We ran DFT (PBE) on ordered Hf0.25Zr0.75Si [No. 25] and found that its cell volume per atom is 18.2 Å³/atom. When HfZr2GeO8 [No. 38] is calculated with DFT (PBEsol), the cell volume per atom is 10.8 Å³/atom.